Simulation summary

r2SCAN meta-GGA gives Cu2 Sc3 Zn3 (P-62m) a reflectivity for light of wavelength 450 nm of 52 %, a reflectivity for light of wavelength 550 nm of 59 %, a reflectivity for light of wavelength 633 nm of 59 % and a reflectivity for light of wavelength 650 nm of 60 %.